Simulation summary

Within GGA-PBEsol, a single Ni adatom on Rh(111) under 3% of biaxial tension is found to have a distance to the closest Rh atom at the energetically most favorable site of 2.33 angstrom, an elevation above the unadsorbed surface's outermost atom at the energetically lowest site of 1.54 angstrom, a Bader charge at the lowest-energy site of 0.15 e, an absolute value of the Hirshfeld-projected spin moment on the adatom, most stable site of 0.56 μ_B and a ΔE_hcp-fcc of -0.112 eV.
Within r²SCAN, interphase-boundary diffusion of O along the coincidence-matched Cu(111)/Ru(0001) interface (matched at 13:12 surface cells, rotated by 16.1°, Ru strained by -2.7% and -2.7%) (remark: this method missed its lab check; an idealized interface; metastable, as the host can rebuild around the defect) is found to have an activation energy for diffusion along [-101] (including any defect formation energy) of 1.05 eV, an activation energy for diffusion along [1-21] (including any defect formation energy) of 1.05 eV, an activation energy difference relative to bulk diffusion, along the easiest direction of 0.45 eV and a segregation-corrected activation energy difference, Q_gb + E_seg − Q_bulk (easiest direction) of -0.36 eV.
the aqueous cleavage of the Si-N bond of Si(NH2)2(OH)-N(SiH3)2 (a cluster model of silicon nitride) by HF with H3PO4 (3 further explicit waters, etchant at 1 mol/L, its parts already together, associative path) was studied in ωB97M-V/SMD//B3LYP-D4 (remark: this method missed its lab check), where its electronic energy of the sixth intermediate relative to the separated reactants (adduct) equals -173.1 kJ/mol, its electronic energy of the seventh transition state relative to the separated reactants (Si-N breaks) equals -150.0 kJ/mol and its electronic energy ΔE of the product complex referenced to the free reactants equals -193.9 kJ/mol.
Within r2SCAN+rVV10, a regular Si-O bond near the interface of nitrided SiO2 on Si0.75Ge0.25(110) strained to Si (0.0 Å into the amorphous SiO2 from interface 1, total charge 0, reaction: among the atoms of Si-O + H2, a step that breaks H-H and forms Si-H and O-H) (remark: one path at one site in one model; not checked against measurements) is found to have an E_IS − E(site⁰) − E(H2, gas) of 0.38 eV and a final-state energy relative to the isolated neutral site and gas-phase H2 of 1.62 eV.
Bi at the fcc Cu Σ13 (431)[-111] symmetric tilt boundary (one solute atom per 0.98 nm²) was studied in GGA-PBEsol (remark: only its sign in r2SCAN was checked against measurements), where its Δ(2γ_int) per solute atom in the Rice-Wang model, solute in the as-cleaved position (negative = embrittling) equals -0.99 eV.
a short-circuited HfN(111)/Ga0.67Sc0.33N(0001)/HfN(111) capacitor with a wurtzite film and Hf-terminated electrodes (8 cation planes thick, ordered alloy with zigzag chains of the rarer cation, rock-salt HfN strained to fit the film, single domain) was studied in LDA on r2SCAN+rVV10 geometries (remark: not checked against measurements; an interface reacted; sensitive to the k-mesh), where its normal component of the electric field within the film (negative if directed against the polarisation) equals -1.4 MV/cm.
Within ωB97M-V/C-PCM//B3LYP-D4, NH4⁺-assisted Ta–O cleavage by aqueous HF2⁻ in the TaO(OH)2-OTaO(OH)2 model of Ta2O5 (3 further explicit waters, etchant at 1 mol/L, its parts already together, a path on which the metal first binds the new group) (remark: this method missed its lab check; rough, as its top isn't a saddle; the metal has fewer neighbors than in many solids, so may react far more easily than its film; the metal may hold too few waters; ωB97M-V's barriers on metals are below measured ones; forms with a further bridge, which can be much lower, were left out) is found to have a log10(k_Eyring/s⁻¹) per bond at 25 °C with 1 mol/L pre-associated etchant of -0.5.
Within HSE, a V_As–Cl complex near the interface of Al2O3 with As-terminated In0.5Ga0.5As(001) (1.1 Å into the In0.5Ga0.5As from interface 1, the upper As-terminated (001) face of In0.5Ga0.5As against Al2O3) (remark: one site in one model; one charge is only metastable; the glass itself may hold the carrier; includes a wider rearrangement of the stack; its depth differs with its charge; this method missed its lab check) is found to have an energy of the +2/0 transition level relative to the valence-band edge of In0.5Ga0.5As of 0.65 eV.